DFT results

[DFT-r2SCAN] YTi2Ru3 (P4/mmm): volume = 16.1 Å³/atom
[DFT-PBEsol] Heusler ScPd2Al: volume = 15.7 Å³/atom
[SevenNet-l3i5 (machine-learned potential)] NbMo2 (I4/mmm): volume = 16.6 Å³/atom
[DFT-HSE06] Ag2GaAlTe4 (Fmm2): volume = 30.8 Å³/atom
[DFT-PBEsol] MnPdNi3 (Cm): volume = 11.4 Å³/atom
[DFT-PBEsol] Pt4Cu (I4/m): volume = 14.4 Å³/atom
[DFT-PBEsol] Ba2OHI (C2/m): volume = 27.4 Å³/atom
[DFT-PBEsol] MnAu2Ga (Fm-3m): volume = 15.8 Å³/atom
[PET-OMat-S (machine-learned potential)] FeRu5Sn6 (C2/m): volume = 19.8 Å³/atom
[PET-MAD-S 1.6+D3(BJ) (machine-learned potential)] Zr4N4AtI3 (Fmm2): volume = 24.4 Å³/atom
[PET-MAD-S 1.6 (machine-learned potential)] ScAg5 (F-43m): volume = 18.8 Å³/atom
[PET-MAD-S 1.6 (machine-learned potential)] Zr3Pd5 (P4/mmm): volume = 17.6 Å³/atom